CoNiIn6 (Pmn21) | PET-OMat-S (machine-learned potential) | Hill-averaged shear modulus GH 25.80 GPa | Young's modulus (Voigt–Reuss–Hill average) 68.05 GPa | frequency of the highest optical mode at Γ in the computed cell 214.1 cm-1 | formation energy referenced to the P42/mnm phases of CoIn3 and NiIn3 0.003 meV atom⁻¹ | Poisson's ratio from the Hill-averaged bulk and shear moduli 0.319 | isotropic aggregate VP 3.524 km/s
BeAg2SnS4(100) slab (I-42m), 10.5 Å film | r²SCAN | electron affinity (EA) 4.49 eV
Y4PdNi(001) slab (C2/c), 7.7 Å film | HSE | work function 3.14 eV
CoSi (P21/c), (010) surface, 8.7 Å film | OFR2 (remark: doubtful: it includes the strain energy of another functional's geometry) | surface formation energy 2.15 J m-2
InGa3P3As (R3m), (11-20) surface, 7.9 Å film | HSE | computed smallest direct gap 2.273 eV
Ti4Nb3Pd (Pmmm) | r²SCAN | cell parameter a 3.231 angstrom | unit-cell edge length b 4.565 angstrom | c lattice constant 9.111 angstrom
FePt6Cu (P4/mmm), Zn-on-Cu substitution, 1 in 4 | GGA-PBEsol | DOS near EF (about ±0.4 eV) 0.860 states/eV per atom | DOS spin polarization near EF -8.71 % | net spin magnetization integrated over the cell 16.25 μB | maximum site-projected spin moment 3.231 μB
CaFe3O4 (Pm-3m) | rSCAN (remark: doubtful: it includes the strain energy of another functional's geometry) | E_f -1.65 eV per atom
LaYAg2 (Fm-3m) | HSE | DOS near EF (about ±0.4 eV) 0.681 states/eV per atom
BaMg3La2 (P4/mmm), neutral vacancy on the La sublattice, 24-atom cell | optB88-vdW | DOS near EF (about ±0.4 eV) 1.078 states/eV per atom
Sr2TiPbO6 (P21/c), N substituting for O (site 2 of 3), 1 in 24 | r²SCAN | cell parameter a 5.729 angstrom | unit-cell edge length b 5.741 angstrom | c lattice constant 9.925 angstrom | avg. dopant–NN distance (2 neighbors) 2.094 angstrom | volume change per atom 0.653 %
Mg3Cu2Zn2P4 (P-3m1), neutral vacancy on the Zn sublattice, 33-atom cell, from the pure elements | r2SCAN+D3(BJ)-ATM | formation energy E_f 0.77 eV
Tl4Cr2F2I5Cl (C2/m) | HSE | magnetic moment 0.57 μB per atom
LaYO2Te (I4mm), (100) surface, 4.0 Å film | r²SCAN | computed bandgap 2.36 eV
Al6N4AsP (Cm) | MACE-MPA-0 (machine-learned potential) | average volume per atom 13.5 Å3/atom
Ge2Si(100) slab (P21), 11.7 Å film, hydrogen-capped | LDA (remark: doubtful: it includes the strain energy of another functional's geometry) | γ (relative to bulk and molecular H2) 0.258 J m-2
Na4UO5 (I4/m) | TASK | computed smallest direct gap 2.778 eV
CrB-type LaGa(100) slab, 8.9 Å film | r2SCAN+SOC | work function 2.87 eV
rutile molybdenum(IV) oxide(110) slab (P42/mnm), 3.5 Å film | HISS (remark: doubtful) | computed bandgap 0.21 eV
BaSr2In3(101) slab (P4/mmm), 7.7 Å film | GGA-PBEsol | DOS near EF (about ±0.2 eV) 0.626 states/eV per atom
Sr4Ag(001) slab (I4/m), 4.0 Å film | HSE (remark: doubtful: it includes the strain energy of another functional's geometry) | surface formation energy 0.42 J m-2
Y2VIr3 (R-3m), neutral antisite Y on the Ir sublattice, 24-atom cell | r²SCAN | mean radial shift ⟨Δr⟩ of the defect's first neighbours (negative if inward) 0.084 angstrom | greatest distance moved by any host atom 0.145 angstrom
Ga3PAsSb (P3m1), Ge substituting for P (site 1 of 2), 1 in 8 | r²SCAN | computed energy of the lowest unoccupied state relative to the highest occupied state 0.000 eV
AuO (P21/c) | HSE | computed smallest direct gap 1.327 eV